1. Hf3Ir3Ge2 (space group Cmcm): r2SCAN magnetic moment 0.00 μB/atom
2. As2O7Th (space group P6_3/mmc): PBE magnetic moment 0.00 μB/atom